TASK gives N on Si's site near the interface of SiO2 on Si0.75Ge0.25(001) strained to Si (3.8 Å into the Si0.75Ge0.25 from interface 1) (remark: one site in one model; one charge is only metastable; the same calculation in HSE06 missed its lab check) an Et − Ev (+1/0), Si₀.₇₅Ge₀.₂₅ of -0.68 eV.